{"compound": "Ca3MnO4", "space_group": "Pmmm", "method": "r2SCAN+U", "formation energy [eV per atom]": -2.94}